Calculated properties

When Ag3Sn (P6_3/mmc, #194) is calculated with r2SCAN+rVV10, the spin polarisation of the current, negative for the minority spin is 0.00 %, the root-mean-square Fermi velocity is 10.77 10⁵ m/s, the lowest plasma frequency of any direction is 6.23 eV, the resistivity times mean free path is 13.2 10⁻¹⁶ Ω m², the resistivity times mean free path, along the best axis is 11.9 10⁻¹⁶ Ω m² and the resistivity times mean free path, along the worst axis is 14.0 10⁻¹⁶ Ω m².